Relaxed structures from a DFT study of these cases:
- an O vacancy with 2 N in place of 2 O beside it near the interface of amorphous HfO2 on monolayer WS2
- an O vacancy near the interface of amorphous HfO2 on monolayer WS2

They can include metastable forms and reference structures, such as a clean host or a free molecule. Learned potentials proposed many of the starting structures, and made any amorphous part.

A periodic cell (H8Hf46N2O93S32W16, charge +1, net moment 1 μB), relaxed in r2SCAN+rVV10:
197
Lattice="12.6808 0 0 0 10.9819 0 0 0 19.6542" pbc="T T T"
S 1.487 1.49 1.548
S 7.783 1.481 1.496
S 11 1.486 1.514
S 6.2 4.222 1.527
S 9.401 4.201 1.499
S 12.594 4.208 1.519
S 10.992 6.948 1.464
S 1.491 6.967 1.516
S 7.784 6.964 1.488
S 3.073 9.736 1.528
S 6.209 9.734 1.534
S 9.403 9.733 1.481
S 12.599 9.734 1.476
S 4.624 1.494 1.551
S 3.056 4.227 1.577
S 4.617 6.988 1.56
W 9.386 0.572 3.045
W 9.386 6.051 3.032
W 7.808 8.797 3.049
W 11.006 8.793 3.014
W 3.054 0.568 3.118
W 6.22 0.572 3.098
W 12.574 0.557 3.084
W 1.472 3.309 3.129
W 4.643 3.315 3.127
W 7.806 3.311 3.063
W 10.987 3.317 3.078
W 3.054 6.064 3.122
W 6.223 6.059 3.087
W 12.574 6.051 3.06
W 1.479 8.802 3.066
W 4.643 8.812 3.108
S 7.819 1.487 4.635
S 10.95 1.472 4.621
S 9.391 4.239 4.623
S 7.826 6.977 4.619
S 10.96 6.963 4.574
S 9.42 9.691 4.561
S 12.569 9.695 4.601
S 1.454 1.466 4.685
S 4.644 1.478 4.685
S 3.06 4.239 4.705
S 6.25 4.236 4.656
S 12.553 4.246 4.657
S 1.452 6.983 4.652
S 4.656 6.978 4.673
S 3.046 9.705 4.663
S 6.251 9.714 4.658
H 11.236 8.173 6.689
H 8.925 10.029 6.702
H 8.866 3.454 7.167
O 12.029 7.97 7.197
O 11.756 10.734 7.17
O 11.9 2.59 7.361
H 6.189 5.399 7.417
O 9.015 10.716 7.37
Hf 10.553 1.215 7.492
O 6.65 6.256 7.519
O 3.451 6.573 7.611
O 5.269 3.89 7.796
O 4.254 9.794 7.838
O 8.779 2.825 7.904
O 1.87 9.912 7.875
N 2.61 2.627 8.036
N 1.21 4.952 7.953
O 5.133 1.094 8.229
Hf 3.422 4.622 8.159
O 10.849 4.998 8.306
Hf 12.351 6.237 8.306
Hf 3.061 0.627 8.352
Hf 3.126 8.232 8.546
O 7.491 8.897 8.535
Hf 12.669 9.624 8.502
Hf 6.53 2.609 8.646
Hf 0.684 2.929 8.643
Hf 5.942 10.192 8.814
O 1.075 7.726 8.965
O 7.447 0.658 9.255
O 0.802 0.954 9.27
Hf 7.071 6.95 9.264
O 10.417 0.673 9.405
Hf 9.055 9.991 9.422
O 9.014 6.393 9.479
O 5.158 7.954 9.533
O 10.667 8.788 9.473
O 7.371 4.423 9.595
Hf 9.49 4.372 9.658
O 3.592 5.125 10.146
O 3.12 0.245 10.302
O 12.174 6.374 10.345
O 11.167 3.174 10.433
O 5.89 2.506 10.525
O 0.991 3.62 10.543
O 0.406 9.705 10.521
O 2.916 8.154 10.662
O 5.748 10.508 10.75
O 8.39 8.503 10.897
O 8.559 2.661 10.954
Hf 10.118 7.293 10.979
O 6.334 6.17 11.116
Hf 1.129 0.532 11.238
Hf 4.441 6.861 11.234
Hf 0.793 7.843 11.155
Hf 10.284 1.568 11.269
O 8.859 10.918 11.309
Hf 7.062 1.025 11.403
O 10.224 5.262 11.413
Hf 6.723 4.128 11.601
Hf 2.74 3.96 11.691
Hf 12.183 4.607 11.688
Hf 4.006 10.177 11.85
O 1.432 5.535 12.006
O 11.598 8.12 12.121
O 12.021 0.817 12.211
O 2.003 2.112 12.337
O 4.811 4.152 12.394
O 5.068 8.505 12.426
O 2.083 10.257 12.515
Hf 8.23 9.275 12.785
O 4.564 0.602 13.006
O 6.862 2.397 13.017
O 8.121 4.674 13.034
O 9.244 7.363 13.022
O 1.465 7.903 13.029
O 3.688 6.467 13.129
O 7.095 10.845 13.172
O 9.774 1.708 13.259
O 12.33 3.542 13.382
O 9.943 9.807 13.506
O 12.158 6.122 13.717
O 2.662 4.089 13.755
Hf 11.118 0.371 14.146
Hf 1.705 6.109 14.055
Hf 11.023 7.925 14.09
O 5.973 5.926 14.234
Hf 1.315 2.527 14.257
Hf 8.507 3.017 14.279
Hf 4.953 7.704 14.316
Hf 8.01 6.274 14.411
O 7.115 8.295 14.367
Hf 1.571 9.454 14.395
Hf 5.875 0.89 14.455
Hf 4.584 4.474 14.497
O 12.214 9.598 14.526
O 1.716 0.509 14.759
O 3.513 9.065 14.86
O 4.72 2.481 15.141
Hf 11.526 4.772 15.245
O 9.959 6.163 15.164
O 12.407 1.72 15.384
O 0.892 4.563 15.413
O 1.268 7.557 15.411
O 7.49 1.792 15.532
O 10.164 3.246 15.462
O 7.788 4.519 15.525
O 3.4 5.882 15.502
O 5.662 10.316 15.68
O 10.135 0.529 15.822
O 9.903 8.7 15.883
O 2.221 2.581 16.177
O 5.207 7.802 16.354
O 11.937 6.518 16.486
O 7.81 6.93 16.479
O 5.243 4.486 16.617
Hf 7.023 8.886 16.587
O 1.605 9.648 16.702
Hf 1.246 0.686 16.796
Hf 3.86 9.492 16.869
Hf 11.179 2.066 17.075
Hf 4.199 2.443 17.129
Hf 10.116 7.107 17.137
O 8.032 10.517 17.149
O 11.765 4.061 17.224
Hf 7.164 5.062 17.341
Hf 0.775 7.725 17.303
O 12.017 0.104 17.445
O 3.309 0.516 17.354
Hf 1.175 3.977 17.369
Hf 10.203 10.168 17.379
Hf 7.711 1.547 17.507
Hf 3.762 5.983 17.483
O 3.038 7.899 17.837
O 5.774 1.565 17.939
O 1.586 5.921 17.904
O 11.552 8.46 17.967
O 0.497 2.191 18.067
O 7.801 3.43 18.145
O 3.215 3.99 18.084
O 9.697 1.251 18.218
O 5.62 9.405 18.159
O 9.111 5.663 18.255
O 8.896 8.51 18.268
O 5.64 6.097 18.523
H 5.818 10.261 18.569
H 9.49 4.875 18.666
H 5.801 6.91 19.018
H 8.765 8.322 19.203

A periodic cell (H8Hf46N2O93S32W16, charge +2), relaxed in r2SCAN+rVV10:
197
Lattice="12.6808 0 0 0 10.9819 0 0 0 19.6542" pbc="T T T"
S 1.35 1.396 1.529
S 4.489 1.399 1.534
S 7.649 1.392 1.484
S 10.864 1.396 1.504
S 6.065 4.128 1.511
S 9.262 4.113 1.487
S 12.454 4.119 1.5
S 1.353 6.875 1.496
S 4.481 6.89 1.538
S 7.652 6.875 1.474
S 10.855 6.859 1.451
S 2.937 9.644 1.508
S 6.073 9.641 1.52
S 9.263 9.645 1.474
S 12.462 9.646 1.46
S 2.916 4.129 1.556
W 9.248 0.482 3.034
W 9.249 5.962 3.021
W 12.439 5.96 3.043
W 1.344 8.709 3.046
W 7.668 8.705 3.037
W 10.869 8.704 2.997
W 2.917 0.475 3.098
W 6.085 0.478 3.084
W 12.441 0.468 3.069
W 1.333 3.216 3.109
W 4.504 3.221 3.108
W 7.669 3.22 3.052
W 10.851 3.229 3.063
W 2.916 5.967 3.099
W 6.087 5.965 3.069
W 4.505 8.718 3.089
S 9.28 9.6 4.546
S 7.681 1.395 4.625
S 10.815 1.382 4.602
S 6.109 4.143 4.642
S 9.255 4.149 4.61
S 12.417 4.156 4.637
S 1.322 6.888 4.629
S 4.517 6.883 4.649
S 7.687 6.885 4.604
S 10.826 6.875 4.56
S 2.91 9.611 4.644
S 6.111 9.62 4.643
S 12.435 9.606 4.576
S 1.321 1.377 4.668
S 4.503 1.384 4.667
S 2.92 4.142 4.684
H 11.382 7.968 6.51
H 8.874 9.915 6.704
H 8.858 3.433 7.132
O 12.132 7.876 7.112
O 11.821 10.756 7.142
O 11.821 2.531 7.277
Hf 10.498 1.16 7.437
H 6.06 5.437 7.396
O 9.055 10.6 7.357
O 6.612 6.221 7.545
O 3.507 6.604 7.683
O 4.32 9.746 7.818
O 8.781 2.83 7.892
O 5.028 3.806 7.906
O 1.888 9.937 7.914
N 1.208 4.95 7.953
O 5.158 1.066 8.198
Hf 3.144 0.532 8.336
Hf 3.256 4.772 8.278
Hf 12.514 6.278 8.381
Hf 12.625 9.526 8.388
N 2.252 2.412 8.502
O 11.174 4.823 8.544
Hf 6.471 2.642 8.631
Hf 3.185 8.271 8.623
O 7.538 8.851 8.557
Hf 0.25 3.29 8.707
Hf 6.005 10.155 8.823
O 1.139 7.781 9.022
O 7.475 0.64 9.235
O 1.232 1.437 9.217
Hf 7.132 6.884 9.277
O 10.461 0.648 9.369
O 9.118 6.351 9.425
O 10.747 8.756 9.405
Hf 9.11 9.948 9.417
O 7.387 4.443 9.592
O 5.209 7.963 9.563
Hf 9.537 4.323 9.701
O 3.571 5.246 10.216
O 3.17 0.144 10.271
O 0.416 9.921 10.35
O 11.269 3.111 10.404
O 5.931 2.504 10.522
O 12.256 6.491 10.457
O 0.982 3.727 10.647
O 2.975 8.229 10.727
O 5.776 10.521 10.751
O 8.649 2.674 10.919
O 8.488 8.48 10.889
Hf 10.205 7.268 10.984
O 6.393 6.187 11.134
Hf 1.231 0.631 11.249
Hf 0.797 8.073 11.19
Hf 10.349 1.533 11.259
Hf 4.503 6.891 11.289
O 8.915 10.906 11.288
Hf 7.122 1.022 11.376
O 10.274 5.238 11.411
Hf 6.75 4.135 11.615
Hf 2.758 4.014 11.728
Hf 12.259 4.694 11.793
Hf 4.053 10.153 11.863
O 1.495 5.568 12.107
O 11.608 8.278 12.114
O 12.102 0.838 12.197
O 2.081 2.141 12.357
O 4.856 4.211 12.396
O 5.163 8.531 12.446
O 2.057 10.276 12.471
Hf 8.286 9.279 12.784
O 4.561 0.586 13.031
O 6.913 2.399 12.986
O 8.158 4.683 13.026
O 9.318 7.367 13.02
O 1.468 7.946 13.052
O 7.128 10.848 13.135
O 9.826 1.724 13.234
O 3.734 6.537 13.176
O 12.381 3.552 13.431
O 9.965 9.848 13.542
O 12.162 6.145 13.685
O 2.732 4.109 13.794
Hf 1.776 6.152 14.098
Hf 11.065 7.972 14.11
Hf 11.17 0.414 14.158
O 6.023 5.96 14.247
Hf 1.378 2.556 14.291
Hf 8.556 3.027 14.278
Hf 5.03 7.751 14.349
Hf 5.915 0.895 14.439
Hf 8.067 6.286 14.416
O 7.193 8.312 14.377
Hf 1.606 9.489 14.426
Hf 4.643 4.502 14.532
O 12.254 9.647 14.534
O 1.78 0.538 14.766
O 3.55 9.083 14.858
O 4.779 2.497 15.146
O 10.005 6.177 15.181
Hf 11.57 4.793 15.255
O 12.468 1.736 15.407
O 0.942 4.605 15.428
O 1.286 7.599 15.427
O 7.536 1.798 15.513
O 10.213 3.259 15.454
O 7.829 4.527 15.517
O 3.448 5.902 15.537
O 5.717 10.309 15.648
O 10.193 0.556 15.829
O 9.976 8.711 15.884
O 2.27 2.61 16.197
O 5.259 7.826 16.38
O 11.986 6.537 16.501
O 7.862 6.941 16.48
O 5.293 4.503 16.627
Hf 7.081 8.902 16.608
O 1.646 9.676 16.709
Hf 1.293 0.714 16.817
Hf 3.907 9.516 16.877
Hf 11.228 2.086 17.092
Hf 4.254 2.465 17.138
O 8.092 10.539 17.124
O 11.809 4.08 17.228
Hf 10.163 7.117 17.15
Hf 7.218 5.077 17.344
Hf 0.813 7.749 17.33
O 3.36 0.538 17.356
Hf 1.222 4.009 17.387
Hf 10.254 10.188 17.382
O 12.066 0.126 17.463
Hf 7.76 1.562 17.496
Hf 3.812 6.008 17.515
O 3.08 7.928 17.844
O 5.825 1.569 17.934
O 1.632 5.948 17.926
O 11.589 8.477 17.986
O 0.544 2.219 18.081
O 7.853 3.44 18.136
O 3.266 4.015 18.094
O 5.666 9.48 18.148
O 9.739 1.263 18.219
O 8.921 8.528 18.248
O 9.157 5.673 18.263
O 5.7 6.101 18.531
H 5.846 10.358 18.521
H 9.532 4.891 18.687
H 5.88 6.868 19.087
H 8.791 8.384 19.191

A periodic cell (H8Hf46N2O93S32W16, charge +2), relaxed in r2SCAN+rVV10:
197
Lattice="12.6808 0 0 0 10.9819 0 0 0 19.6542" pbc="T T T"
S 7.832 1.269 1.495
S 11.063 1.266 1.521
S 6.248 4.02 1.529
S 9.459 4.004 1.495
S 12.655 4.004 1.527
S 11.053 6.746 1.486
S 1.546 6.757 1.543
S 7.839 6.76 1.505
S 9.461 9.512 1.505
S 12.661 9.517 1.508
S 1.542 1.274 1.569
S 4.673 1.276 1.565
S 3.107 4.014 1.591
S 4.664 6.78 1.591
S 3.126 9.521 1.56
S 6.26 9.512 1.555
W 9.436 0.359 3.045
W 9.444 5.846 3.046
W 11.061 8.584 3.042
W 12.633 0.341 3.108
W 3.109 0.355 3.143
W 6.275 0.36 3.108
W 1.524 3.099 3.144
W 4.698 3.103 3.134
W 7.862 3.106 3.056
W 11.044 3.109 3.074
W 3.105 5.847 3.144
W 6.279 5.848 3.101
W 12.628 5.839 3.082
W 1.535 8.586 3.1
W 4.695 8.601 3.14
W 7.863 8.586 3.074
S 7.875 1.289 4.631
S 10.995 1.264 4.609
S 9.447 4.025 4.62
S 7.884 6.763 4.636
S 11.017 6.758 4.602
S 9.473 9.49 4.585
S 12.622 9.479 4.636
S 1.512 1.261 4.709
S 4.704 1.271 4.698
S 3.118 4.019 4.718
S 6.312 4.019 4.659
S 12.599 4.028 4.665
S 1.505 6.759 4.679
S 4.713 6.758 4.693
S 3.1 9.495 4.696
S 6.307 9.509 4.68
H 8.718 9.942 6.707
H 11.421 7.296 6.87
H 8.901 3.443 7.105
O 11.809 2.435 7.239
O 11.698 10.536 7.223
O 8.911 10.661 7.319
Hf 10.49 1.052 7.387
H 6.294 5.483 7.393
O 12.194 7.432 7.436
O 6.635 6.379 7.561
O 3.334 6.726 7.58
O 5.327 3.988 7.737
N 1.528 4.34 7.747
O 8.816 2.893 7.904
O 4.132 9.998 7.901
O 1.765 9.958 8.033
N 2.314 3.095 8.165
Hf 3.576 4.827 8.153
O 4.975 1.291 8.302
Hf 2.866 0.748 8.412
Hf 12.544 9.29 8.445
O 11.352 4.75 8.589
Hf 0.313 5.864 8.645
Hf 3.17 8.347 8.645
O 7.388 9.012 8.552
Hf 6.54 2.711 8.65
Hf 0.213 2.965 8.773
Hf 5.868 10.382 8.794
O 1.257 7.635 9.149
O 7.394 0.777 9.203
O 10.335 0.721 9.347
O 0.876 1.152 9.336
Hf 7.136 7.056 9.292
O 9.123 6.372 9.367
O 10.618 8.835 9.424
Hf 8.997 10.023 9.399
O 5.131 7.996 9.529
Hf 9.559 4.362 9.644
O 7.41 4.488 9.599
O 3.615 5.343 10.128
O 3.078 0.311 10.319
O 0.9 4.296 10.282
O 0.34 9.755 10.403
O 5.903 2.618 10.532
O 11.335 3.08 10.502
O 12.175 6.559 10.472
O 5.702 10.629 10.734
O 2.983 8.331 10.798
O 8.387 8.497 10.838
O 8.634 2.729 10.912
Hf 10.164 7.326 10.942
O 6.403 6.286 11.119
Hf 1.068 0.539 11.252
Hf 10.278 1.543 11.273
Hf 4.497 6.959 11.301
Hf 0.798 8.004 11.267
O 8.8 10.941 11.27
Hf 7.045 1.115 11.399
O 10.227 5.265 11.379
Hf 2.711 4.123 11.617
Hf 6.729 4.237 11.595
Hf 12.176 4.754 11.77
Hf 3.98 10.218 11.853
O 1.784 2.336 12.122
O 1.461 5.648 12.112
O 11.546 8.288 12.133
O 11.98 0.782 12.235
O 4.785 4.356 12.319
O 5.172 8.619 12.438
O 2.023 10.284 12.506
Hf 8.189 9.312 12.754
O 4.487 0.652 13.04
O 6.838 2.482 12.986
O 8.126 4.737 13.027
O 9.231 7.408 12.986
O 1.417 7.977 13.127
O 7.061 10.911 13.133
O 9.739 1.743 13.241
O 3.691 6.632 13.198
O 12.281 3.607 13.411
O 9.867 9.876 13.529
O 2.694 4.117 13.71
O 12.101 6.183 13.674
Hf 1.738 6.185 14.123
Hf 10.98 8.006 14.091
Hf 11.082 0.424 14.177
Hf 1.284 2.625 14.223
O 5.965 6.027 14.229
Hf 8.496 3.075 14.278
Hf 5.001 7.846 14.342
Hf 5.852 0.935 14.447
Hf 8.008 6.336 14.412
O 7.151 8.369 14.387
Hf 4.588 4.557 14.498
Hf 1.544 9.532 14.453
O 12.179 9.668 14.548
O 1.694 0.608 14.709
O 3.497 9.14 14.865
O 4.735 2.562 15.121
Hf 11.503 4.841 15.246
O 9.947 6.238 15.168
O 12.394 1.799 15.383
O 0.88 4.628 15.384
O 7.475 1.84 15.507
O 10.144 3.314 15.457
O 7.763 4.576 15.509
O 3.364 5.876 15.541
O 1.262 7.625 15.464
O 5.667 10.335 15.641
O 10.107 0.613 15.845
O 9.897 8.77 15.896
O 2.214 2.666 16.146
O 5.198 7.86 16.38
O 11.927 6.585 16.499
O 7.806 6.982 16.483
O 5.242 4.555 16.611
Hf 7.033 8.943 16.627
O 1.591 9.735 16.701
Hf 1.24 0.78 16.778
Hf 3.85 9.559 16.882
Hf 11.172 2.133 17.087
Hf 4.2 2.523 17.108
Hf 10.104 7.172 17.15
O 8.03 10.585 17.148
O 11.767 4.124 17.212
O 3.309 0.594 17.315
Hf 7.168 5.118 17.342
Hf 0.756 7.791 17.343
O 12.014 0.175 17.432
Hf 1.176 4.048 17.358
Hf 10.196 10.237 17.398
Hf 7.712 1.61 17.49
Hf 3.76 6.046 17.507
O 3.021 7.969 17.845
O 5.772 1.63 17.906
O 1.573 5.985 17.915
O 11.523 8.526 17.994
O 0.506 2.261 18.06
O 7.814 3.484 18.132
O 3.21 4.056 18.082
O 9.696 1.31 18.233
O 5.604 9.525 18.155
O 9.115 5.712 18.255
O 8.847 8.569 18.259
O 5.65 6.129 18.525
H 5.789 10.398 18.536
H 9.492 4.935 18.686
H 5.819 6.873 19.115
H 8.726 8.423 19.203

A periodic cell (H8Hf46N2O93S32W16, charge +3, net moment 1 μB), relaxed in r2SCAN+rVV10:
197
Lattice="12.6808 0 0 0 10.9819 0 0 0 19.6542" pbc="T T T"
S 7.889 1.372 1.482
S 11.123 1.368 1.498
S 0.034 4.1 1.512
S 6.31 4.119 1.523
S 9.517 4.097 1.483
S 11.11 6.84 1.462
S 1.608 6.857 1.522
S 7.896 6.857 1.489
S 0.042 9.618 1.48
S 3.189 9.625 1.54
S 6.32 9.619 1.538
S 9.519 9.613 1.47
S 1.606 1.377 1.553
S 4.736 1.381 1.554
S 3.172 4.117 1.581
S 4.727 6.887 1.579
W 9.498 0.455 3.019
W 7.923 3.205 3.048
W 9.503 5.942 3.027
W 11.12 8.685 3.01
W 0.012 0.44 3.084
W 3.171 0.457 3.126
W 6.337 0.461 3.096
W 1.586 3.2 3.13
W 4.761 3.205 3.127
W 11.102 3.204 3.061
W 0.007 5.939 3.059
W 6.339 5.95 3.09
W 3.166 5.952 3.128
W 1.596 8.688 3.077
W 4.757 8.706 3.123
W 7.926 8.688 3.051
S 7.944 1.384 4.619
S 11.054 1.352 4.589
S 9.509 4.125 4.609
S 12.657 4.13 4.648
S 7.946 6.866 4.619
S 11.075 6.862 4.572
S 9.539 9.589 4.557
S 12.679 9.576 4.609
S 1.571 1.358 4.692
S 4.765 1.369 4.686
S 3.179 4.128 4.705
S 6.375 4.122 4.651
S 1.56 6.865 4.657
S 4.772 6.865 4.677
S 3.157 9.596 4.676
S 6.372 9.609 4.663
H 8.613 9.925 6.71
H 11.367 7.295 6.819
H 8.846 3.423 7.107
O 11.747 2.443 7.241
O 11.686 10.555 7.224
O 8.89 10.619 7.316
Hf 10.431 1.04 7.355
H 6.322 5.448 7.357
O 12.114 7.42 7.424
O 3.366 6.747 7.526
O 6.567 6.36 7.58
O 5.292 3.944 7.723
N 1.466 4.394 7.769
O 8.769 2.862 7.899
O 4.114 9.932 7.89
N 2.191 3.258 7.983
O 1.738 9.899 8.007
Hf 3.607 4.884 8.111
O 4.903 1.246 8.309
Hf 2.865 0.608 8.401
Hf 12.491 9.275 8.429
O 11.265 4.737 8.591
Hf 0.19 5.893 8.647
O 7.361 8.987 8.552
Hf 6.504 2.672 8.655
Hf 3.141 8.309 8.658
Hf 0.106 2.962 8.785
Hf 5.839 10.333 8.817
O 1.213 7.612 9.128
O 7.344 0.746 9.193
O 10.3 0.707 9.321
O 0.964 1.216 9.325
Hf 7.1 7.04 9.3
O 9.07 6.344 9.39
O 10.592 8.808 9.421
Hf 8.973 9.998 9.395
O 5.101 7.989 9.547
O 7.361 4.445 9.592
Hf 9.496 4.332 9.659
O 3.599 5.291 10.085
O 0.879 4.277 10.248
O 3.063 0.182 10.291
O 0.316 9.76 10.368
O 5.862 2.583 10.533
O 11.319 3.035 10.481
O 12.14 6.539 10.475
O 2.942 8.264 10.807
O 8.357 8.478 10.84
O 5.681 10.592 10.753
O 8.606 2.701 10.906
Hf 10.121 7.297 10.962
O 6.377 6.258 11.116
Hf 1.054 0.524 11.248
Hf 10.246 1.506 11.271
Hf 4.47 6.918 11.323
Hf 0.762 8.005 11.263
O 8.772 10.922 11.26
Hf 7.012 1.089 11.41
O 10.207 5.228 11.38
Hf 2.696 4.108 11.64
Hf 6.689 4.21 11.599
Hf 12.155 4.725 11.779
Hf 3.963 10.166 11.878
O 1.786 2.316 12.103
O 1.436 5.617 12.106
O 11.515 8.274 12.124
O 11.963 0.754 12.215
O 4.744 4.361 12.303
O 5.154 8.573 12.438
O 1.988 10.256 12.493
Hf 8.157 9.287 12.764
O 4.465 0.621 13.034
O 6.798 2.463 12.983
O 8.094 4.71 13.018
O 9.205 7.381 12.982
O 1.371 7.951 13.121
O 7.041 10.892 13.142
O 9.714 1.718 13.23
O 3.651 6.614 13.203
O 12.267 3.563 13.394
O 9.84 9.85 13.526
O 2.673 4.091 13.717
O 12.065 6.144 13.653
Hf 1.707 6.161 14.126
Hf 10.953 7.984 14.097
Hf 11.055 0.403 14.179
Hf 1.265 2.594 14.231
O 5.933 5.995 14.22
Hf 8.465 3.05 14.278
Hf 7.978 6.308 14.412
Hf 4.973 7.814 14.357
O 7.121 8.339 14.386
Hf 5.821 0.906 14.461
Hf 4.562 4.53 14.522
Hf 1.513 9.506 14.454
O 12.15 9.646 14.543
O 1.669 0.582 14.703
O 3.471 9.12 14.851
O 4.7 2.528 15.125
Hf 11.472 4.815 15.245
O 9.917 6.21 15.163
O 12.368 1.774 15.381
O 10.117 3.286 15.446
O 0.849 4.601 15.378
O 7.447 1.811 15.503
O 7.728 4.548 15.502
O 3.335 5.853 15.543
O 1.236 7.601 15.459
O 5.635 10.302 15.645
O 10.081 0.586 15.842
O 9.873 8.741 15.891
O 2.182 2.639 16.147
O 5.165 7.829 16.386
O 11.898 6.567 16.479
O 7.775 6.952 16.48
O 5.21 4.527 16.606
Hf 7.004 8.912 16.642
O 1.562 9.709 16.692
Hf 1.209 0.754 16.78
Hf 3.82 9.534 16.883
Hf 11.142 2.106 17.088
Hf 4.168 2.492 17.117
Hf 10.076 7.146 17.147
O 8.004 10.556 17.137
O 11.733 4.102 17.207
O 3.277 0.567 17.318
Hf 7.143 5.089 17.345
Hf 0.726 7.768 17.343
O 11.986 0.147 17.427
Hf 1.142 4.023 17.36
Hf 10.168 10.21 17.403
Hf 7.686 1.579 17.491
Hf 3.727 6.021 17.514
O 2.987 7.944 17.843
O 5.746 1.603 17.902
O 1.538 5.96 17.913
O 11.494 8.497 17.991
O 0.47 2.236 18.058
O 7.801 3.454 18.12
O 3.175 4.029 18.08
O 9.671 1.273 18.231
O 5.571 9.492 18.159
O 9.083 5.69 18.252
O 8.815 8.543 18.256
O 5.618 6.084 18.524
H 5.756 10.358 18.555
H 9.463 4.919 18.692
H 5.781 6.799 19.151
H 8.684 8.366 19.195

A periodic cell (H8Hf46N2O93S32W16, charge +3, net moment 1 μB), relaxed in r2SCAN+rVV10:
197
Lattice="12.6808 0 0 0 10.9819 0 0 0 19.6542" pbc="T T T"
S 1.496 1.286 1.547
S 7.787 1.287 1.485
S 11.012 1.283 1.499
S 6.203 4.038 1.521
S 9.405 4.02 1.483
S 12.603 4.022 1.506
S 1.503 6.772 1.529
S 7.79 6.775 1.496
S 11.001 6.764 1.471
S 3.081 9.532 1.547
S 6.214 9.526 1.546
S 9.411 9.53 1.49
S 12.61 9.53 1.49
S 4.63 1.291 1.552
S 3.065 4.032 1.575
S 4.621 6.79 1.577
W 9.392 0.376 3.027
W 7.813 3.122 3.044
W 9.395 5.862 3.029
W 11.011 8.602 3.024
W 3.062 0.368 3.122
W 6.228 0.374 3.093
W 12.581 0.359 3.081
W 1.475 3.113 3.114
W 4.651 3.117 3.118
W 10.994 3.124 3.051
W 3.06 5.862 3.129
W 6.229 5.865 3.091
W 12.579 5.857 3.06
W 1.485 8.603 3.083
W 4.649 8.612 3.125
W 7.819 8.604 3.059
S 7.832 1.301 4.614
S 10.954 1.283 4.584
S 6.261 4.034 4.646
S 9.403 4.041 4.601
S 12.554 4.042 4.635
S 7.838 6.78 4.619
S 10.97 6.773 4.578
S 9.429 9.512 4.568
S 12.57 9.502 4.611
S 1.46 1.278 4.678
S 4.656 1.283 4.677
S 3.062 4.028 4.692
S 1.456 6.775 4.655
S 4.662 6.774 4.681
S 3.053 9.511 4.674
S 6.262 9.523 4.661
H 8.614 9.893 6.785
H 11.28 7.486 6.869
H 8.782 3.435 7.098
O 11.669 10.664 7.146
O 11.628 2.551 7.19
O 12.113 7.578 7.348
O 8.885 10.642 7.322
Hf 10.367 1.1 7.391
H 6.171 5.498 7.408
O 6.617 6.355 7.54
O 3.312 6.687 7.72
O 8.692 2.819 7.845
O 5.213 3.971 7.797
N 1.344 4.473 7.762
O 4.182 9.983 7.924
O 1.784 10.04 8.007
O 5.098 1.223 8.277
Hf 3.459 4.749 8.33
Hf 12.561 9.435 8.361
O 11.209 4.865 8.54
Hf 3.047 0.804 8.581
Hf 6.523 2.691 8.64
Hf 0.145 6.042 8.629
O 7.466 8.957 8.566
Hf 0.008 3.072 8.736
Hf 3.136 8.39 8.653
Hf 5.904 10.252 8.874
O 1.163 7.777 9.116
O 1.012 1.41 9.241
O 7.417 0.706 9.278
O 10.347 0.762 9.342
Hf 7.138 7 9.284
O 9.116 6.433 9.415
O 10.646 8.848 9.426
Hf 9.028 10.022 9.444
N 3.143 2.882 9.477
O 5.19 8.098 9.54
O 7.417 4.522 9.572
Hf 9.538 4.428 9.686
O 0.845 4.486 10.016
O 3.651 5.469 10.22
O 0.259 9.936 10.307
O 3.049 0.148 10.381
O 5.968 2.607 10.533
O 11.375 3.106 10.464
O 12.214 6.635 10.553
O 2.971 8.347 10.77
O 5.645 10.651 10.793
O 8.665 2.788 10.935
O 8.42 8.542 10.897
Hf 10.193 7.359 10.992
O 6.407 6.269 11.124
Hf 1.071 0.624 11.193
Hf 0.766 8.213 11.233
Hf 10.284 1.575 11.301
Hf 4.516 7.021 11.277
O 8.862 10.973 11.318
Hf 7.056 1.078 11.405
O 10.27 5.29 11.367
Hf 2.962 3.937 11.515
Hf 6.797 4.223 11.601
Hf 12.265 4.767 11.77
Hf 3.965 10.202 11.97
O 1.732 2.335 12.121
O 1.541 5.335 12.13
O 11.988 0.794 12.22
O 11.556 8.389 12.165
O 4.878 4.228 12.343
O 1.898 10.229 12.44
O 5.184 8.629 12.476
Hf 8.231 9.303 12.809
O 6.88 2.442 13.007
O 8.18 4.709 13.042
O 9.272 7.394 13.015
O 1.438 7.886 13.05
O 4.438 0.679 13.111
O 3.73 6.592 13.138
O 7.041 10.866 13.13
O 9.771 1.729 13.265
O 12.253 3.567 13.403
O 12.093 6.137 13.564
O 9.895 9.866 13.594
O 2.837 3.97 13.744
Hf 1.841 6.101 14.038
Hf 11.028 7.959 14.132
Hf 11.131 0.401 14.175
Hf 1.317 2.613 14.196
O 5.999 5.974 14.202
Hf 8.517 3.043 14.303
Hf 5.013 7.767 14.339
Hf 8.026 6.303 14.418
O 7.164 8.337 14.402
Hf 1.563 9.471 14.411
Hf 5.885 0.905 14.467
Hf 4.664 4.455 14.515
O 12.21 9.622 14.596
O 1.693 0.568 14.682
O 3.551 9.166 14.787
O 4.805 2.502 15.205
Hf 11.537 4.798 15.16
O 9.946 6.155 15.166
O 0.927 4.598 15.32
O 12.423 1.785 15.395
O 1.406 7.571 15.393
O 7.51 1.795 15.537
O 10.165 3.284 15.475
O 7.749 4.534 15.522
O 3.453 5.851 15.492
O 5.704 10.333 15.689
O 10.151 0.58 15.85
O 9.874 8.727 15.907
O 2.244 2.62 16.152
O 11.953 6.696 16.261
O 5.218 7.839 16.363
O 7.819 6.943 16.492
Hf 7.07 8.916 16.619
O 1.625 9.701 16.649
Hf 1.252 0.751 16.749
O 5.263 4.521 16.659
Hf 3.88 9.541 16.845
Hf 11.194 2.135 17.076
Hf 10.139 7.12 17.123
Hf 4.215 2.477 17.157
O 11.796 4.171 17.162
Hf 0.797 7.776 17.248
O 8.061 10.553 17.193
O 3.32 0.554 17.335
Hf 1.199 4.026 17.311
O 12.044 0.146 17.446
Hf 7.178 5.094 17.355
Hf 10.228 10.208 17.389
Hf 7.729 1.583 17.519
Hf 3.784 6.024 17.474
O 1.572 5.974 17.847
O 3.055 7.95 17.82
O 5.792 1.599 17.976
O 0.497 2.264 18.041
O 11.567 8.451 17.976
O 3.212 4.045 18.089
O 9.725 1.301 18.237
O 7.828 3.463 18.165
O 5.628 9.464 18.162
O 9.145 5.689 18.271
O 8.897 8.517 18.259
O 5.658 6.158 18.534
H 5.82 10.342 18.529
H 9.52 4.879 18.637
H 5.818 7.016 18.949
H 8.765 8.302 19.188
